First-principles data

Q: What does PBE give for the (100) surface plane of AuCuSn$_{8}$ (C222) (13.3 Å thick) (remark: doubtful)?
A: The density of states within about 0.2 eV of the Fermi level is 0.470 states/eV per atom.

Task: estimate the rev-vdW-DF2 result for Hf$_{2}$SiAs$_{3}$ (P-4m2).
Answer: density of states within about 0.4 eV of the Fermi level 0.300 states/eV per atom

Task: estimate the PBE result for a neutral tungsten vacancy (VW) (site 3 of 3) in W$_{3}$MoO$_{12}$ (P4) (32 atoms per supercell) (remark: doubtful).
Answer: net spin moment of the cell 1.994 μB

Task: estimate the vdW-DF-cx result for the (110) surface of zinc-blende GaN (F-43m) (8.0 Å film) (remark: doubtful: it includes the strain energy of another functional's geometry).
Answer: surface energy 2.06 J/m2

Q: What does r2SCAN give for In3AlP2As2 (Pmm2)?
A: The lattice constant a is 4.154 Å, the lattice constant b is 8.346 Å and the lattice constant c is 5.896 Å.

Q: What does LAK give for a 2D form of orthorhombic SnSe (Pnma) (layer count 3) (remark: doubtful)?
A: The electron effective mass is 1.77 m_e.

Q: What does MACE-MPA-0 (machine-learned potential) give for CaMgGe$_{4}$O$_{10}$ (P1)?
A: The volume is 11.4 Å³/atom.

Q: What does PBEsol give for the (10-10) surface plane of transjordanite (Ni$_{2}$P) (15.1 Å thick)?
A: The density of states within about 0.2 eV of the Fermi level is 0.576 states/eV per atom.

Task: estimate the HSE06@PBE result for the (10-10) surface of wurtzite ZnS (P63mc) (10.0 Å film).
Answer: ionization potential 6.84 eV
Experiment gives ZnS (phase not stated) an ionisation energy of 7.5 eV.

Task: estimate the PET-OMAD-S (machine-learned potential) result for Ba2Sn5Ge (Amm2).
Answer: formation energy -0.49 eV/atom

Q: What does LDA+SOC give for a thin (110)-oriented layer of W (around 9 angstroms thick, outermost tungsten swapped out for indium)?
A: The density of states within about 0.2 eV of the Fermi level is 0.775 states/eV per atom.

Q: What does PBE give for AgW3 (Fm-3m) (remark: doubtful: it includes the strain energy of another functional's geometry)?
A: The energy of mixing from W and Ag in the Im-3m structure is 674.1 meV/atom.

Task: estimate the r2SCAN+rVV10 result for a 2D form of SiSSe (P3m1) (layer count 2).
Answer: electron effective mass 0.26 m_e

Task: estimate the PBEsol result for the (11-20) surface plane of In$_{3}$As$_{2}$Sb (P3m1) (6.6 Å thick).
Answer: electron affinity 4.53 eV

Task: estimate the PBE result for YPd$_{3}$N$_{2}$I$_{2}$ (Cc).
Answer: lattice constant a 11.10 Å, lattice constant b 11.54 Å and lattice constant c 5.922 Å

Task: estimate the PBEsol result for a neutral nitrogen vacancy (VN) (site 2 of 4) in ZrTiN$_{2}$ (Cmmm) (pure-element reservoirs, 32-atom supercell) (remark: doubtful).
Answer: formation energy 3.10 eV

Task: estimate the PBE result for the (110) surface plane of ScNbSi$_{4}$ (F222) (6.4 Å thick).
Answer: calculated band gap 0.00 eV

Task: estimate the LDA result for an indium dopant on a hafnium site (InHf) in Hf$_{2}$TiSe$_{6}$ (C2/m) (doped with 25% indium).
Answer: density of states within about 0.4 eV of the Fermi level 0.261 states/eV per atom

Task: estimate the PBE result for the (100) surface plane of In$_{2}$AsSb (Pmn2$_{1}$) (4.5 Å thick).
Answer: ionization potential 4.96 eV

Task: estimate the PBEsol result for TiNb4CN4 (C2/m).
Answer: lattice constant a 10.25 Å, lattice constant b 3.081 Å and lattice constant c 7.564 Å

Task: estimate the HSE06 result for Mg4TeSe3 (R3m) (under -3% of biaxial strain in the (0001) plane (on the ordered crystal's own axes)).
Answer: calculated widest gap near the Fermi level 2.190 eV and calculated gap between filled and empty levels 2.190 eV

Task: estimate the PBE result for AlInGa4As6 (No. 21).
Answer: shear modulus (Hill average) 37.06 GPa, Young's modulus (Hill average) 92.09 GPa, highest zone-centre vibration of the computed cell 349.0 cm⁻¹, energy of mixing from InGa2As3 and AlGa2As3 in the I-4m2 structure 0.702 meV/atom, Poisson's ratio (Hill average) 0.242 and Vickers hardness (empirical estimate) 5.597 GPa

Q: What does MS2 give for a neutral tantalum vacancy (VTa) in TaNbC$_{2}$ (P3m1) (pure-element reservoirs, 36-atom supercell) (remark: doubtful: it includes the strain energy of another functional's geometry)?
A: The formation energy is 4.26 eV.

Task: estimate the PBE result for a sheet of InGa5Te5Se.
Answer: lattice constant a 4.123 Å, lattice constant b 12.12 Å, mean distance to the nearest neighbour 2.601 Å, height between the outermost atoms 5.457 Å and mean distance from In to its 4 nearest neighbours 2.741 Å